With LAK + defect scattering theory, we obtain for Si vacancy in Ni2Si in Pnma (remark: not checked against measurements) an orientationally averaged specific residual resistivity (dilute limit) of 18.4 μΩ cm per at.%.
With LAK + defect scattering theory, we obtain for a platinum-on-silicon substitution (Pt_Si) in vanadium disilicide in #180 (remark: not checked against measurements; only the initial slope, as a whole at.% may add far less) an orientationally averaged specific residual resistivity (dilute limit) of 76.5 μΩ cm per at.%.